Within r²SCAN+rVV10, Nb2CaN4 [Pc] is found to have a magnetic moment of 0.0 μB/atom.
Within r2SCAN, RhNiF6 [R-3] is found to have a magnetic moment of 0.4 μB/atom.
AuLuPbSe3 [Cmc21] was studied in rev-vdW-DF2, where its magnetic moment equals 0.0 μB/atom.
Within r²SCAN+U, cobalt metagermanate [R3c] is found to have a magnetic moment of 0.0 μB/atom.